First-principles data

With DFT (r2SCAN), we obtain for AcPtH₂ (space group No. 166) a formation energy of -0.81 eV/atom.